Relaxed structures from a DFT study of Al on Zn's site at the threading edge (a-type) dislocation in ZnO (P63mc)

They can include metastable forms and reference structures, such as a clean host or a free molecule. Learned potentials proposed many of the starting structures, and made any amorphous part.

Carriers that the clean core traps (340 O and 340 Zn atoms, charge +1, net moment 1 μB), relaxed in r2SCAN:
680
Lattice="27.3351 0 0 1.646 28.0585 -0.0001 0 0 10.4225" pbc="T T T"
Zn 9.117 9.186 0.001
Zn 19.77 11.291 0
Zn 22.88 11.285 0
Zn 7.669 12.105 0.001
Zn 21.32 14.101 0.007
Zn 18.267 14.243 -0.001
Zn 19.814 17 0.008
Zn 22.83 16.967 0.005
Zn 21.279 22.704 0.001
Zn 21.332 19.684 0.174
O 9.132 9.233 1.942
O 6.193 9.262 1.937
O 4.573 11.995 1.949
O 24.06 20.157 1.949
O 19.633 0.175 1.977
O 23.013 0.197 1.975
O 16.254 0.256 1.977
O 26.446 0.325 1.972
O 12.828 0.442 1.977
O 2.566 0.508 1.974
O 9.399 0.632 1.982
O 6 0.655 1.98
O 17.957 2.924 1.972
O 21.324 2.892 1.971
O 24.706 2.941 1.97
O 14.572 3.038 1.974
O 0.796 3.075 1.972
O 11.142 3.244 1.981
O 4.252 3.282 1.98
O 7.698 3.456 1.996
O 19.664 5.641 1.968
O 22.994 5.642 1.967
O 16.331 5.715 1.97
O 26.345 5.721 1.968
O 2.406 5.886 1.971
O 12.965 5.867 1.973
O 5.868 6.192 1.99
O 9.524 6.153 1.989
O 21.327 8.442 1.964
O 18.145 8.496 1.964
O 24.513 8.491 1.963
O 15.011 8.644 1.963
O 27.656 8.642 1.961
O 3.361 8.873 1.954
O 11.97 8.855 1.958
O 19.774 11.309 1.964
O 22.876 11.301 1.963
O 25.949 11.447 1.96
O 16.707 11.462 1.963
O 1.625 11.692 1.957
O 13.696 11.69 1.959
O 10.749 11.976 1.951
O 7.669 12.12 1.955
O 21.321 14.129 1.962
O 24.364 14.242 1.957
O 18.286 14.27 1.96
O 15.293 14.528 1.96
O 27.356 14.516 1.957
O 3.013 14.772 1.956
O 12.301 14.765 1.958
O 6.096 14.921 1.96
O 9.23 14.918 1.96
O 22.809 17.015 1.953
O 19.838 17.055 1.958
O 25.759 17.333 1.955
O 16.883 17.361 1.959
O 1.432 17.569 1.959
O 13.873 17.574 1.961
O 4.516 17.716 1.961
O 10.796 17.715 1.962
O 7.658 17.764 1.962
O 21.344 19.985 2.01
O 18.581 20.191 1.955
O 27.058 20.348 1.954
O 15.564 20.368 1.958
O 2.851 20.475 1.958
O 6.045 20.545 1.961
O 9.257 20.549 1.962
O 12.443 20.486 1.961
O 21.275 22.733 2.003
O 17.78 22.927 1.983
O 24.776 22.879 1.982
O 14.354 23.134 1.972
O 28.233 23.086 1.97
O 4.29 23.224 1.967
O 10.991 23.249 1.969
O 7.646 23.279 1.968
O 19.592 25.529 1.985
O 22.966 25.504 1.985
O 26.403 25.638 1.976
O 16.159 25.713 1.978
O 2.524 25.822 1.971
O 12.733 25.904 1.975
O 5.948 25.959 1.972
O 9.34 25.988 1.974
Zn 23.055 21.827 2.548
Zn 16.24 2.14 2.591
Zn 19.633 2.056 2.591
Zn 23.025 2.078 2.59
Zn 26.447 2.207 2.589
Zn 12.814 2.329 2.592
Zn 2.567 2.391 2.591
Zn 6.01 2.546 2.594
Zn 9.377 2.525 2.595
Zn 17.982 4.795 2.593
Zn 21.329 4.763 2.593
Zn 24.685 4.813 2.592
Zn 0.739 4.946 2.591
Zn 14.618 4.91 2.593
Zn 11.197 5.116 2.598
Zn 4.187 5.151 2.598
Zn 7.693 5.356 2.605
Zn 19.721 7.503 2.6
Zn 22.934 7.504 2.599
Zn 16.535 7.57 2.599
Zn 26.129 7.574 2.598
Zn 1.922 7.702 2.596
Zn 13.417 7.691 2.598
Zn 4.934 7.893 2.596
Zn 10.399 7.87 2.598
Zn 18.191 10.348 2.604
Zn 21.323 10.293 2.605
Zn 24.46 10.342 2.603
Zn 15.121 10.496 2.6
Zn 27.541 10.493 2.599
Zn 3.214 10.721 2.591
Zn 12.114 10.707 2.593
Zn 6.154 11.089 2.608
Zn 9.17 11.065 2.609
Zn 19.757 13.15 2.607
Zn 22.88 13.142 2.606
Zn 16.697 13.311 2.599
Zn 25.956 13.295 2.598
Zn 1.613 13.548 2.592
Zn 13.706 13.547 2.594
Zn 4.602 13.837 2.602
Zn 10.716 13.82 2.602
Zn 7.662 13.959 2.61
Zn 21.311 15.955 2.611
Zn 18.247 16.109 2.6
Zn 24.399 16.078 2.598
Zn 15.293 16.386 2.596
Zn 27.355 16.372 2.594
Zn 3.025 16.624 2.599
Zn 12.284 16.618 2.6
Zn 6.101 16.773 2.604
Zn 9.212 16.769 2.604
Zn 22.786 18.831 2.606
Zn 19.869 18.879 2.612
Zn 17 19.219 2.594
Zn 25.636 19.188 2.591
Zn 1.328 19.429 2.592
Zn 13.964 19.434 2.594
Zn 4.467 19.577 2.594
Zn 7.652 19.626 2.596
Zn 10.832 19.576 2.596
Zn 19.483 21.9 2.556
Zn 16.02 22.198 2.572
Zn 26.549 22.168 2.566
Zn 2.624 22.335 2.579
Zn 12.646 22.346 2.583
Zn 5.98 22.413 2.586
Zn 9.311 22.417 2.588
Zn 21.275 24.624 2.591
Zn 17.833 24.804 2.587
Zn 24.715 24.752 2.585
Zn 14.401 25.01 2.587
Zn 28.174 24.96 2.585
Zn 4.267 25.1 2.586
Zn 11.016 25.124 2.59
Zn 7.649 25.153 2.589
Zn 19.573 27.42 2.59
Zn 22.973 27.393 2.59
Zn 26.404 27.523 2.588
Zn 16.145 27.601 2.589
Zn 2.525 27.704 2.587
Zn 5.96 27.842 2.589
Zn 12.718 27.79 2.59
Zn 9.34 27.869 2.593
Zn 7.653 8.38 2.774
O 22.789 18.793 4.547
O 19.633 2.072 4.58
O 23.024 2.098 4.578
O 16.24 2.157 4.581
O 26.447 2.233 4.576
O 12.812 2.349 4.583
O 2.567 2.416 4.581
O 9.38 2.532 4.59
O 6.006 2.554 4.589
O 17.983 4.811 4.574
O 21.328 4.78 4.573
O 24.683 4.833 4.572
O 14.619 4.928 4.577
O 0.739 4.969 4.574
O 11.192 5.136 4.587
O 4.194 5.174 4.586
O 7.695 5.326 4.607
O 19.721 7.511 4.568
O 22.933 7.514 4.567
O 16.535 7.575 4.566
O 26.128 7.582 4.564
O 1.922 7.708 4.559
O 13.416 7.693 4.562
O 4.924 7.897 4.553
O 10.403 7.872 4.557
O 7.646 8.075 4.609
O 18.186 10.346 4.568
O 21.323 10.295 4.569
O 24.464 10.342 4.567
O 15.111 10.488 4.566
O 27.55 10.487 4.564
O 3.224 10.721 4.559
O 12.101 10.703 4.562
O 6.175 11.039 4.556
O 9.146 11.01 4.559
O 19.752 13.143 4.568
O 22.885 13.137 4.567
O 16.682 13.297 4.565
O 25.969 13.283 4.562
O 1.627 13.538 4.562
O 13.691 13.536 4.565
O 4.619 13.813 4.562
O 10.697 13.794 4.563
O 7.661 13.931 4.564
O 21.311 15.94 4.565
O 18.235 16.088 4.56
O 24.409 16.06 4.557
O 15.288 16.374 4.566
O 27.357 16.362 4.563
O 3.032 16.608 4.566
O 12.276 16.601 4.568
O 6.105 16.757 4.567
O 9.207 16.753 4.568
O 19.852 18.832 4.553
O 17.011 19.209 4.565
O 25.62 19.181 4.561
O 1.323 19.414 4.567
O 13.967 19.419 4.569
O 4.465 19.566 4.568
O 7.651 19.617 4.569
O 10.832 19.565 4.57
O 19.448 21.912 4.597
O 23.102 21.859 4.598
O 16.007 22.195 4.58
O 26.566 22.169 4.578
O 2.628 22.336 4.574
O 12.643 22.346 4.576
O 5.98 22.416 4.573
O 9.311 22.419 4.574
O 21.274 24.603 4.603
O 17.83 24.818 4.587
O 24.719 24.772 4.587
O 14.4 25.023 4.58
O 28.175 24.98 4.578
O 4.266 25.116 4.576
O 11.016 25.136 4.578
O 7.649 25.167 4.577
O 19.573 27.429 4.587
O 22.972 27.403 4.587
O 26.405 27.547 4.58
O 16.144 27.62 4.583
O 2.525 27.73 4.578
O 12.718 27.806 4.583
O 5.959 27.86 4.58
O 9.339 27.884 4.583
Zn 19.633 0.191 5.199
Zn 23.012 0.215 5.195
Zn 16.255 0.272 5.196
Zn 26.446 0.351 5.193
Zn 2.566 0.532 5.193
Zn 12.827 0.462 5.195
Zn 9.399 0.641 5.196
Zn 5.999 0.664 5.195
Zn 17.957 2.937 5.195
Zn 21.324 2.906 5.195
Zn 24.705 2.958 5.191
Zn 0.797 3.095 5.189
Zn 14.572 3.052 5.192
Zn 4.255 3.301 5.19
Zn 11.139 3.259 5.191
Zn 7.697 3.435 5.195
Zn 19.663 5.643 5.193
Zn 22.995 5.646 5.192
Zn 16.328 5.715 5.188
Zn 26.349 5.722 5.184
Zn 2.422 5.886 5.171
Zn 12.952 5.864 5.176
Zn 5.912 6.22 5.153
Zn 9.487 6.168 5.159
Zn 21.326 8.433 5.202
Zn 18.146 8.484 5.201
Zn 24.512 8.48 5.2
Zn 15.015 8.628 5.199
Zn 27.652 8.627 5.197
Zn 11.982 8.845 5.198
Zn 3.347 8.866 5.196
Zn 6.2 9.221 5.208
Zn 9.117 9.186 5.212
Zn 19.77 11.291 5.212
Zn 22.88 11.285 5.211
Zn 16.699 11.444 5.206
Zn 25.957 11.431 5.205
Zn 1.629 11.682 5.199
Zn 13.691 11.678 5.2
Zn 4.584 11.976 5.201
Zn 10.736 11.954 5.202
Zn 7.669 12.105 5.212
Zn 21.32 14.101 5.219
Zn 18.267 14.243 5.21
Zn 24.38 14.218 5.209
Zn 15.278 14.517 5.2
Zn 27.37 14.506 5.198
Zn 3.026 14.76 5.203
Zn 12.286 14.751 5.204
Zn 6.101 14.915 5.209
Zn 9.225 14.911 5.21
Zn 19.814 16.999 5.22
Zn 22.83 16.967 5.217
Zn 25.769 17.333 5.198
Zn 16.87 17.357 5.201
Zn 1.441 17.562 5.205
Zn 13.862 17.566 5.206
Zn 4.52 17.715 5.208
Zn 10.79 17.713 5.209
Zn 7.657 17.765 5.209
Zn 18.582 20.193 5.207
Zn 24.049 20.161 5.205
Zn 15.562 20.37 5.205
Zn 27.057 20.354 5.203
Zn 2.849 20.483 5.204
Zn 12.443 20.491 5.206
Zn 6.044 20.555 5.204
Zn 9.257 20.558 5.205
Zn 21.279 22.704 5.212
Zn 17.775 22.948 5.206
Zn 24.783 22.903 5.206
Zn 28.233 23.109 5.198
Zn 4.288 23.244 5.197
Zn 14.355 23.151 5.199
Zn 7.645 23.296 5.198
Zn 10.992 23.265 5.199
Zn 19.596 25.536 5.201
Zn 22.963 25.511 5.201
Zn 16.158 25.734 5.198
Zn 26.404 25.664 5.197
Zn 2.524 25.849 5.195
Zn 12.732 25.922 5.197
Zn 5.947 25.979 5.195
Zn 9.339 26.004 5.197
Zn 21.333 19.683 5.384
O 6.193 9.262 7.148
O 19.633 0.176 7.189
O 23.013 0.197 7.186
O 16.254 0.256 7.188
O 26.446 0.326 7.184
O 12.828 0.442 7.189
O 2.566 0.508 7.185
O 9.399 0.632 7.193
O 6 0.655 7.191
O 17.957 2.924 7.184
O 21.324 2.892 7.182
O 24.706 2.941 7.181
O 14.572 3.038 7.186
O 0.796 3.076 7.183
O 11.142 3.244 7.192
O 4.252 3.282 7.191
O 7.698 3.456 7.208
O 19.664 5.641 7.18
O 22.994 5.642 7.179
O 16.331 5.715 7.181
O 26.345 5.721 7.179
O 2.406 5.886 7.182
O 12.965 5.867 7.185
O 5.868 6.192 7.201
O 9.524 6.153 7.201
O 21.327 8.442 7.175
O 18.145 8.496 7.175
O 24.513 8.491 7.174
O 15.011 8.644 7.174
O 27.656 8.642 7.172
O 3.361 8.872 7.165
O 11.97 8.855 7.169
O 9.132 9.233 7.153
O 19.774 11.308 7.175
O 22.876 11.301 7.174
O 25.949 11.447 7.172
O 16.707 11.462 7.174
O 1.625 11.692 7.168
O 13.696 11.69 7.171
O 4.573 11.995 7.16
O 10.749 11.976 7.162
O 7.669 12.12 7.166
O 21.321 14.129 7.173
O 24.363 14.242 7.169
O 18.286 14.269 7.172
O 15.293 14.528 7.171
O 27.356 14.516 7.168
O 3.013 14.772 7.167
O 12.301 14.765 7.169
O 6.096 14.921 7.171
O 9.23 14.918 7.171
O 22.809 17.016 7.165
O 19.837 17.055 7.169
O 25.758 17.333 7.166
O 16.883 17.361 7.17
O 1.432 17.569 7.17
O 13.872 17.574 7.172
O 4.516 17.716 7.172
O 10.796 17.715 7.173
O 7.658 17.764 7.173
O 21.343 19.985 7.219
O 18.58 20.19 7.166
O 24.06 20.157 7.161
O 27.058 20.348 7.166
O 15.563 20.368 7.17
O 2.851 20.475 7.17
O 6.045 20.545 7.172
O 9.257 20.549 7.173
O 12.443 20.486 7.172
O 21.275 22.733 7.215
O 17.78 22.927 7.194
O 24.776 22.879 7.194
O 14.354 23.134 7.184
O 28.233 23.086 7.181
O 4.29 23.224 7.178
O 10.991 23.249 7.18
O 7.646 23.279 7.179
O 19.593 25.529 7.197
O 22.966 25.504 7.196
O 26.403 25.638 7.187
O 16.16 25.713 7.189
O 2.524 25.822 7.182
O 12.733 25.904 7.186
O 5.948 25.959 7.183
O 9.34 25.988 7.185
Zn 16.24 2.14 7.802
Zn 19.633 2.056 7.802
Zn 23.025 2.078 7.801
Zn 26.447 2.207 7.8
Zn 12.814 2.329 7.803
Zn 2.567 2.391 7.802
Zn 6.01 2.546 7.806
Zn 9.377 2.525 7.806
Zn 17.982 4.795 7.804
Zn 21.329 4.763 7.804
Zn 24.685 4.813 7.803
Zn 0.739 4.946 7.803
Zn 14.618 4.91 7.804
Zn 11.197 5.116 7.809
Zn 4.187 5.151 7.81
Zn 7.693 5.356 7.816
Zn 19.721 7.503 7.811
Zn 22.934 7.504 7.81
Zn 16.535 7.57 7.811
Zn 26.129 7.574 7.809
Zn 1.922 7.702 7.808
Zn 13.417 7.69 7.809
Zn 4.934 7.893 7.807
Zn 10.399 7.87 7.809
Zn 18.191 10.348 7.816
Zn 21.323 10.293 7.816
Zn 24.46 10.342 7.814
Zn 15.121 10.496 7.812
Zn 27.541 10.493 7.81
Zn 3.214 10.721 7.802
Zn 12.113 10.707 7.804
Zn 6.154 11.089 7.819
Zn 9.17 11.064 7.82
Zn 19.757 13.15 7.818
Zn 22.88 13.142 7.817
Zn 16.697 13.311 7.811
Zn 25.956 13.295 7.809
Zn 1.613 13.548 7.803
Zn 13.706 13.547 7.805
Zn 4.602 13.836 7.814
Zn 10.716 13.82 7.814
Zn 7.662 13.959 7.821
Zn 21.311 15.955 7.822
Zn 18.247 16.109 7.811
Zn 24.399 16.078 7.809
Zn 15.293 16.386 7.807
Zn 27.355 16.372 7.805
Zn 3.025 16.624 7.81
Zn 12.284 16.618 7.811
Zn 6.102 16.773 7.815
Zn 9.212 16.769 7.815
Zn 22.785 18.833 7.818
Zn 19.869 18.879 7.823
Zn 17 19.219 7.806
Zn 25.636 19.187 7.803
Zn 1.329 19.429 7.804
Zn 13.964 19.434 7.806
Zn 4.467 19.577 7.805
Zn 7.652 19.626 7.807
Zn 10.832 19.576 7.807
Zn 23.055 21.829 7.76
Zn 19.483 21.899 7.767
Zn 16.02 22.198 7.783
Zn 26.55 22.168 7.777
Zn 2.624 22.335 7.79
Zn 12.646 22.346 7.795
Zn 5.98 22.413 7.797
Zn 9.311 22.417 7.799
Zn 21.275 24.624 7.802
Zn 17.833 24.804 7.798
Zn 24.715 24.753 7.797
Zn 14.401 25.01 7.798
Zn 28.174 24.96 7.796
Zn 4.267 25.1 7.797
Zn 11.016 25.124 7.801
Zn 7.649 25.153 7.8
Zn 19.573 27.42 7.802
Zn 22.973 27.393 7.802
Zn 26.404 27.523 7.799
Zn 16.145 27.601 7.8
Zn 2.525 27.704 7.798
Zn 5.96 27.842 7.8
Zn 12.718 27.79 7.801
Zn 9.34 27.869 7.804
Zn 7.653 8.38 7.986
O 19.633 2.072 9.791
O 23.024 2.098 9.789
O 16.24 2.157 9.792
O 26.447 2.233 9.788
O 12.812 2.349 9.795
O 2.567 2.416 9.792
O 9.38 2.532 9.802
O 6.006 2.554 9.8
O 17.983 4.811 9.786
O 21.328 4.78 9.784
O 24.683 4.833 9.784
O 14.619 4.928 9.788
O 0.739 4.969 9.786
O 11.192 5.136 9.799
O 4.194 5.174 9.798
O 7.696 5.326 9.818
O 19.721 7.511 9.779
O 22.933 7.514 9.778
O 16.535 7.575 9.777
O 26.128 7.582 9.775
O 1.922 7.708 9.77
O 13.416 7.693 9.774
O 4.924 7.897 9.764
O 10.403 7.872 9.769
O 7.646 8.075 9.821
O 18.186 10.346 9.78
O 21.323 10.295 9.78
O 24.464 10.342 9.778
O 15.111 10.488 9.778
O 27.55 10.487 9.775
O 3.224 10.721 9.77
O 12.101 10.703 9.773
O 6.175 11.039 9.767
O 9.146 11.01 9.77
O 19.752 13.143 9.779
O 22.885 13.137 9.778
O 16.682 13.297 9.776
O 25.969 13.283 9.774
O 1.627 13.538 9.774
O 13.691 13.536 9.776
O 4.619 13.813 9.773
O 10.697 13.794 9.775
O 7.661 13.931 9.776
O 21.311 15.94 9.776
O 18.235 16.088 9.772
O 24.409 16.061 9.768
O 15.288 16.374 9.777
O 27.357 16.362 9.774
O 3.032 16.608 9.777
O 12.276 16.601 9.779
O 6.104 16.757 9.779
O 9.207 16.753 9.779
O 19.852 18.833 9.764
O 22.788 18.794 9.758
O 17.01 19.209 9.777
O 25.62 19.181 9.772
O 1.323 19.414 9.778
O 13.967 19.419 9.781
O 4.465 19.566 9.78
O 7.651 19.617 9.781
O 10.832 19.565 9.781
O 19.448 21.912 9.808
O 23.102 21.859 9.81
O 16.007 22.195 9.792
O 26.566 22.169 9.789
O 2.628 22.336 9.785
O 12.643 22.346 9.787
O 5.98 22.416 9.784
O 9.311 22.419 9.785
O 21.274 24.604 9.815
O 17.83 24.818 9.799
O 24.719 24.772 9.798
O 14.4 25.023 9.792
O 28.175 24.98 9.789
O 4.266 25.116 9.787
O 11.016 25.136 9.789
O 7.649 25.167 9.788
O 19.573 27.429 9.799
O 22.972 27.403 9.798
O 26.405 27.547 9.791
O 16.144 27.62 9.794
O 2.525 27.73 9.789
O 12.718 27.805 9.794
O 5.959 27.86 9.791
O 9.339 27.884 9.794
Zn 19.633 0.191 10.41
Zn 23.012 0.215 10.407
Zn 16.255 0.272 10.407
Zn 26.446 0.351 10.404
Zn 2.566 0.532 10.404
Zn 12.827 0.462 10.406
Zn 9.399 0.641 10.407
Zn 5.999 0.665 10.406
Zn 17.957 2.937 10.406
Zn 21.324 2.906 10.406
Zn 24.705 2.958 10.403
Zn 0.797 3.095 10.401
Zn 14.572 3.052 10.403
Zn 4.255 3.301 10.401
Zn 11.139 3.259 10.403
Zn 7.697 3.435 10.406
Zn 19.663 5.643 10.404
Zn 22.995 5.646 10.403
Zn 16.328 5.715 10.399
Zn 26.349 5.722 10.396
Zn 2.422 5.886 10.382
Zn 12.952 5.864 10.387
Zn 5.912 6.22 10.364
Zn 9.487 6.168 10.37
Zn 21.326 8.433 10.413
Zn 18.146 8.484 10.412
Zn 24.512 8.48 10.411
Zn 15.015 8.628 10.41
Zn 27.652 8.627 10.409
Zn 11.982 8.845 10.409
Zn 3.347 8.866 10.407
Zn 6.2 9.221 10.419
Zn 16.699 11.444 10.417
Zn 25.957 11.431 10.416
Zn 1.629 11.682 10.41
Zn 13.691 11.678 10.411
Zn 4.584 11.976 10.412
Zn 10.736 11.954 10.413
Zn 24.38 14.218 10.421
Zn 15.278 14.517 10.411
Zn 27.37 14.506 10.41
Zn 3.026 14.76 10.414
Zn 12.286 14.751 10.415
Zn 6.101 14.915 10.421
Zn 9.225 14.911 10.421
Zn 25.769 17.333 10.41
Zn 16.87 17.357 10.412
Zn 1.441 17.562 10.416
Zn 13.862 17.566 10.418
Zn 4.52 17.715 10.419
Zn 10.79 17.713 10.42
Zn 7.657 17.765 10.42
Zn 18.581 20.193 10.417
Zn 24.049 20.161 10.415
Zn 15.561 20.371 10.417
Zn 27.057 20.354 10.414
Zn 2.849 20.483 10.415
Zn 12.442 20.491 10.417
Zn 6.044 20.555 10.416
Zn 9.257 20.558 10.417
Zn 17.775 22.948 10.417
Zn 24.784 22.903 10.417
Zn 28.233 23.109 10.409
Zn 4.288 23.244 10.408
Zn 14.355 23.151 10.411
Zn 7.645 23.296 10.409
Zn 10.992 23.265 10.41
Zn 19.596 25.536 10.412
Zn 22.963 25.512 10.413
Zn 16.158 25.734 10.409
Zn 26.405 25.664 10.409
Zn 2.524 25.849 10.406
Zn 12.732 25.922 10.408
Zn 5.947 25.979 10.406
Zn 9.339 26.004 10.408
